First-principles data

| compound | symmetry | theory | hole polaron stabilization energy [meV] |
|---|---|---|---|
| CaPdP2O7 | Imma | r2SCAN | 283 |
| La2Hf2O5S2 | I4/mmm | r2SCAN | 159 |